bare C54-TiSi2(001), Si atom (bonded to 2 Cl, and to 2 Si and 2 Ti of the surface) of intact adsorbed SiCl2, coverage 0.64 per nm² by RPBE ΔSCF on r²SCAN+rVV10 geometries (remark: not checked against measurements; the thin slab distorts; the surface is metastable, as it has a lower form; at best metastable, as a reacted form is lower) => core-level Si 2p3/2 binding-energy shift (relative to Si bonded to 2 Cl in gaseous SiCl2, after adding the adsorbate-free surface's work function) -4.95 eV
α-cristobalite SiO2(101) with 4.9 Q³ silanols/nm², Si atom (in C8H24GeO2SbSi2; bonded to 3 C and Sb; one of 2 alike) of the adsorbed product of the step O-Ge(OMe)3* + Sb(SiMe3)3 → O-Ge(OMe)2(Sb(SiMe3)2)* + SiMe3(OMe) (earlier: Ge(OMe)4 binds at O-H and loses OMe as MeOH), coverage 0.61 per nm² by PBEsol ΔSCF on r²SCAN+rVV10 geometries (remark: not checked against measurements; the product may have lower forms; less sure, as electrons probably drifted into a level that the hole pulls down) => core-level Si 2p3/2 binding-energy shift (relative to Si bonded to 3 C and Sb in gaseous Sb(SiMe3)3) 0.51 eV
uncovered (111) face of palladium, Si atom (in Cl3Si; bonded to 3 Cl, and to 3 Pd of the surface) of reacted SiCl4 (split into Cl3Si (on Pd) and Cl (on Pd)), coverage 0.95 per nm² by r²SCAN ΔSCF on r²SCAN+rVV10 geometries (remark: not checked against measurements; other products may be lower) => core-level Si 2p3/2 binding-energy shift (relative to Si bonded to 4 Cl in gaseous SiCl4, after adding the adsorbate-free surface's work function) -3.85 eV, initial-state part of the Si 2p3/2 shift (relative to Si bonded to 4 Cl in gaseous SiCl4, after adding the adsorbate-free surface's work function) -0.92 eV, final-state (screening) part of the Si 2p3/2 shift (relative to Si bonded to 4 Cl in gaseous SiCl4, after adding the adsorbate-free surface's work function) -2.93 eV
uncovered (0001) face of cobalt, Si atom (bonded to 3 H and N, and to 2 Co of the surface) of intact adsorbed trisilylamine, coverage 1.19 per nm² by PBEsol ΔSCF on r²SCAN+rVV10 geometries (remark: not checked against measurements; at best metastable, as a reacted form is lower) => core-level Si 2p3/2 binding-energy shift (relative to Si bonded to 3 H and N in gaseous SiH3(NSi2H6), after adding the adsorbate-free surface's work function) -1.59 eV
fluorinated monoclinic HfO2(001), with 7.6 bridging F per nm², Si atom (in C6H15O3Si; bonded to 3 O, and to O of the surface) of reacted Si(OEt)4 (split into C6H15O3Si (on Hf and O) and C2H5O (on Hf)), coverage 0.95 per nm² by PBEsol ΔSCF on r²SCAN+rVV10 geometries (remark: not checked against measurements; one of several forms of this termination; the surface is metastable, as it has a lower form; other products may be lower) => core-level Si 2p3/2 binding-energy shift (relative to Si bonded to 4 O in gaseous Si(OEt)4) 0.82 eV
uncovered (111) face of platinum, Si atom (in C5H16NSi2; bonded to N and 2 C, and to Pt of the surface) of reacted SiMe3(NHSiMe3) (split into C5H16NSi2 (on Pt) and CH3 (on Pt)), coverage 0.94 per nm² by PBEsol ΔSCF on r²SCAN+rVV10 geometries (remark: not checked against measurements; other products may be lower) => core-level Si 2p3/2 binding-energy shift (relative to Si bonded to N and 3 C in gaseous SiMe3(NHSiMe3), after adding the adsorbate-free surface's work function) 0.02 eV
fluorinated bixbyite In2O3(111) at a bridging F coverage of 3.4 nm⁻², Si atom (in C3H9Si; bonded to 3 C, and to F of the surface) of reacted SiMe3Cl (split into C3H9FSi (with F from the slab, with no bond to the surface) and Cl (on In)), coverage 0.56 per nm² by PBEsol ΔSCF on r²SCAN+rVV10 geometries (remark: not checked against measurements; other products may be lower) => core-level Si 2p3/2 binding-energy shift (relative to Si bonded to 3 C and Cl in gaseous SiMe3Cl) 0.18 eV
ZrO2(-111) (monoclinic, clean surface), Si atom (bonded to 4 F, and to O of the surface) of intact adsorbed SiF4, coverage 0.75 per nm² by PBEsol ΔSCF on r²SCAN+rVV10 geometries (remark: not checked against measurements; at best metastable, as a reacted form is lower) => core-level Si 2p3/2 binding-energy shift (relative to Si bonded to 4 F in gaseous SiF4) -3.21 eV
uncovered (110) face of tungsten, Si atom (bonded to 2 H and 2 I, and to 4 W of the surface) of intact adsorbed SiH2I2, coverage 0.88 per nm² by r²SCAN ΔSCF on r²SCAN+rVV10 geometries (remark: not checked against measurements; at best metastable, as a reacted form is lower) => core-level Si 2p3/2 binding-energy shift (relative to Si bonded to 2 H and 2 I in gaseous SiH2I2, after adding the adsorbate-free surface's work function) -2.78 eV, initial-state part of the Si 2p3/2 shift (relative to Si bonded to 2 H and 2 I in gaseous SiH2I2, after adding the adsorbate-free surface's work function) 0.46 eV, final-state (screening) part of the Si 2p3/2 shift (relative to Si bonded to 2 H and 2 I in gaseous SiH2I2, after adding the adsorbate-free surface's work function) -3.24 eV
bare Ru(0001), Si atom (bonded to 2 H and 2 N) of intact adsorbed SiH2(NHtBu)2, coverage 0.63 per nm² by RPBE ΔSCF on r²SCAN+rVV10 geometries (remark: not checked against measurements; at best metastable, as a reacted form is lower) => core-level Si 2p3/2 binding-energy shift (relative to Si bonded to 2 H and 2 N in gaseous SiH2(NHtBu)2, after adding the adsorbate-free surface's work function) -0.37 eV
bare Cu2O(111), Si atom (in ClH2Si; bonded to 2 H and Cl, and to O of the surface) of reacted SiH2Cl2 (split into ClH2Si (on Cu and O) and Cl (on Cu)), coverage 0.81 per nm² by r²SCAN ΔSCF on r²SCAN+rVV10 geometries (remark: not checked against measurements; another termination may be more stable; the surface is metastable, as it has a lower form; includes a rearrangement of the slab; other products may be lower; less sure, as electrons probably drifted into a level that the hole pulls down) => core-level Si 2p3/2 binding-energy shift (relative to Si bonded to 2 H and 2 Cl in gaseous SiH2Cl2) -1.46 eV, final-state (screening) part of the Si 2p3/2 shift (relative to Si bonded to 2 H and 2 Cl in gaseous SiH2Cl2) -1.91 eV
uncovered (111) face of iridium, Si atom (bonded to O and 3 C) of intact adsorbed SiMe3(OH), coverage 0.98 per nm² by r²SCAN ΔSCF on r²SCAN+rVV10 geometries (remark: not checked against measurements) => core-level Si 2p3/2 binding-energy shift (relative to Si bonded to O and 3 C in gaseous SiMe3(OH), after adding the adsorbate-free surface's work function) 0.01 eV, initial-state part of the Si 2p3/2 shift (relative to Si bonded to O and 3 C in gaseous SiMe3(OH), after adding the adsorbate-free surface's work function) 1.73 eV, final-state (screening) part of the Si 2p3/2 shift (relative to Si bonded to O and 3 C in gaseous SiMe3(OH), after adding the adsorbate-free surface's work function) -1.72 eV
hydroxylated α-Al2O3(1-102) surface with 4.1 terminal and 4.1 bridging OH groups per nm², Si atom (in ClH2Si; bonded to 2 H and Cl, and to O of the surface) of reacted SiH2Cl2 (split into ClH2Si (on O) and Cl (on Al)), coverage 0.82 per nm² by PBEsol ΔSCF on r²SCAN+rVV10 geometries (remark: not checked against measurements; other products may be lower) => core-level Si 2p3/2 binding-energy shift (relative to Si bonded to 2 H and 2 Cl in gaseous SiH2Cl2) -0.75 eV
β-Ga2O3 (010) surface without adsorbates, Si atom (in F3Si; bonded to 3 F, and to O of the surface) of reacted SiF4 (split into F3Si (on Ga and O) and F (on Ga)), coverage 0.73 per nm² by r²SCAN ΔSCF on r²SCAN+rVV10 geometries (remark: not checked against measurements; the surface is metastable, as it has a lower form; other products may be lower) => core-level Si 2p3/2 binding-energy shift (relative to Si bonded to 4 F in gaseous SiF4) -1.59 eV, initial-state part of the Si 2p3/2 shift (relative to Si bonded to 4 F in gaseous SiF4) 0.08 eV, final-state (screening) part of the Si 2p3/2 shift (relative to Si bonded to 4 F in gaseous SiF4) -1.67 eV
bare Au(111), Si atom (in ClH2Si; bonded to 2 H and Cl, and to Au of the surface) of the adsorbed product of the step SiH2Cl2 → SiH2Cl* + Cl*, coverage 0.86 per nm² by PBEsol ΔSCF on r²SCAN+rVV10 geometries (remark: not checked against measurements; the real surface's full reconstruction is left out; the product may have lower forms) => core-level Si 2p3/2 binding-energy shift (relative to Si bonded to 2 H and 2 Cl in gaseous SiH2Cl2, after adding the adsorbate-free surface's work function) -3.39 eV